Computed values

compound  symmetry  case  functional  remark  result
monoclinic HfO2  -  magnesium on the hafnium site adjacent to titanium on the hafnium site (Mg_Hf–Ti_Hf), global-minimum configuration found for each charge state  DD-r2SCAN  the pair may not be bound; the supercell may bias an open shell's anisotropy; not checked against measurements  lowest diagonal component of the elastic dipole tensor in its principal axes, for charge state -3 and a Fermi level at the valence band edge (positive if it swells the crystal) -5.7 eV; middle of the three eigenvalues of the elastic dipole P, charge state q = -3, Fermi level pinned at the VBM, P > 0 for expansion 0.8 eV; maximum principal elastic dipole, charge -3, EF − E_VBM = 0 (positive for expansion) 11.2 eV
alpha-Al2O3  R-3c, rhombohedral  yttrium on the aluminum site adjacent to hydrogen at an interstitial site (Y_Al–H_i), global-minimum configuration found for each charge state  DFT-HSE06  not checked against measurements  lowest diagonal component of the elastic dipole tensor in its principal axes, for charge state -1 and a Fermi level at the valence band edge (positive if it swells the crystal) 16.3 eV; middle of the three eigenvalues of the elastic dipole P, charge state q = -1, Fermi level pinned at the VBM, P > 0 for expansion 36.5 eV; maximum principal elastic dipole, charge -1, EF − E_VBM = 0 (positive for expansion) 36.5 eV
alpha-quartz SiO2  -  fluorine on the oxygen site adjacent to hafnium on the silicon site (F_O–Hf_Si), global-minimum configuration found for each charge state  DFT-r2SCAN  not checked against measurements  lowest diagonal component of the elastic dipole tensor in its principal axes, for charge state +1 and a Fermi level at the valence band edge (positive if it swells the crystal) -2.3 eV; middle of the three eigenvalues of the elastic dipole P, charge state q = +1, Fermi level pinned at the VBM, P > 0 for expansion 2.1 eV; maximum principal elastic dipole, charge +1, EF − E_VBM = 0 (positive for expansion) 6.6 eV